Ga2SiTe [I-42d, tetragonal]
functional: PBEsol+D3
Debye temperature derived from elastic moduli: 291.5 K